a-In–Ga–Zn–O with cation ratio In:Ga:Zn = 1:1:4, H atom (neighbours Ga at 1.61 Å (which has 3 O), Zn at 1.79 Å (4 O); nearest O at 2.71 and 2.76 Å) at an O vacancy holding two H (charge 0; as two H on metals; the missing O was bonded to 2 Ga and 1 Zn; nearest metals Zn at 1.9 Å, Ga at 1.9 Å, Ga at 2.1 Å, Ga at 3.0 Å and Ga at 3.1 Å) by LAK on r²SCAN geometries (remark: such values missed their lab check, which had only other elements; a learned potential made the glass; includes a lasting rearrangement of the glass) → ²H quadrupole coupling constant C_Q 0.092 MHz, asymmetry η_Q of the quadrupole coupling tensor 0.12
amorphous In-Ga oxide (In:Ga = 3:1), H atom (neighbours In at 1.88 Å (which has 5 O), In at 2.00 Å (5 O), In at 2.25 Å (5 O); nearest O at 2.64 and 2.73 Å) at an O vacancy holding two H (charge +2; as one H on metal and a hydroxyl; the missing O was bonded to 3 In; nearest metals In at 1.8 Å, In at 2.2 Å, In at 2.3 Å, In at 3.7 Å and In at 3.7 Å) by HSE06 on r²SCAN geometries (remark: such values missed their lab check, which had only other elements; a learned potential made the glass; the sign means little, as η is near 1) → ²H quadrupole coupling constant C_Q 0.043 MHz, asymmetry η_Q of the quadrupole coupling tensor 0.90